Task: estimate the r2SCAN result for substitutional zinc on the aluminum site (next to 3 As and 1 P) in Al6PAs5 (C222, no. 21) (1 in 12).
Answer: lattice constant a 5.611 Å, lattice constant b 17.06 Å, lattice constant c 5.627 Å, mean distance from the doped site to its 4 nearest neighbours 2.447 Å and change in volume per atom -0.121 %

Task: estimate the HSE06 result for substitutional silicon on the tellurium site in B8 MgTe (1 in 24).
Answer: lattice constant a 4.172 Å, lattice constant c 6.883 Å, mean distance from the doped site to its 6 nearest neighbours 2.878 Å and change in volume per atom -0.560 %

Task: estimate the HSE06 result for AgYSTe (C2/m, no. 12).
Answer: lattice constant a 7.833 Å, lattice constant b 4.524 Å, lattice constant c 11.90 Å, density 5.754 g/cm³, mean distance to the nearest neighbour 2.786 Å and mean distance from S to its 7 nearest neighbours 2.980 Å

Q: What does PBEsol give for substitutional europium on the lanthanum site in hexagonal La2O3 (P-3m1, no. 164) (1 in 18)?
A: The lattice constant a is 3.899 Å, the lattice constant c is 6.023 Å, the mean distance from the doped site to its 7 nearest neighbours is 2.445 Å and the change in volume per atom is -0.653 %.

Q: What does r2SCAN give for AlOsO4 (P21/c, no. 14)?
A: The lattice constant a is 5.331 Å, the lattice constant b is 4.489 Å, the lattice constant c is 5.379 Å, the density is 7.875 g/cm³, the mean distance to the nearest neighbour is 1.902 Å and the β of the conventional cell is 112.9 °.

Task: estimate the r2SCAN result for La2Sc (Immm).
Answer: lattice constant a 3.646 Å, lattice constant b 4.967 Å, lattice constant c 10.85 Å, density 5.455 g/cm³, mean distance to the nearest neighbour 3.476 Å and mean distance from Sc to its 12 nearest neighbours 3.578 Å

Task: estimate the r2SCAN result for Zn8BS9 (R3m, no. 160) (far pair).
Answer: lattice constant a 11.34 Å, lattice constant c 18.22 Å and shortest distance between the two B atoms 6.033 Å

Task: estimate the r2SCAN result for ScCo6Ge6 (P6/mmm).
Answer: lattice constant a 5.001 Å, lattice constant c 7.690 Å, density 8.317 g/cm³, mean distance to the nearest neighbour 2.429 Å and shortest distance between two atoms 2.404 Å
In the lab, it shows a = 5.056, c = 7.799 Å (HfFe6Ge6 type).

Task: estimate the r2SCAN result for substitutional tellurium on the chlorine site in ordered LiCl0.5Br0.5 (I-42d, no. 122) (1 in 8).
Answer: lattice constant a 5.651 Å, lattice constant c 11.59 Å, mean distance from the doped site to its 4 nearest neighbours 2.742 Å and change in volume per atom 3.211 %

Task: estimate the r2SCAN result for VTiZrN3 (P3m1, no. 156).
Answer: lattice constant a 3.068 Å and lattice constant c 7.420 Å

Q: What does r2SCAN give for substitutional lead on the indium site in Bi5InLa2 (Cmmm, no. 65) (1 in 4)?
A: The lattice constant a is 9.731 Å, the lattice constant b is 9.929 Å, the lattice constant c is 5.128 Å, the mean distance from the doped site to its 12 nearest neighbours is 3.552 Å and the change in volume per atom is 0.441 %.

Q: What does r2SCAN give for substitutional chlorine on the tellurium site in Ga2S2Te (I41md, no. 109) (1 in 6)?
A: The lattice constant a is 7.194 Å, the lattice constant c is 10.17 Å, the mean distance from the doped site to its 2 nearest neighbours is 2.367 Å and the change in volume per atom is 0.933 %.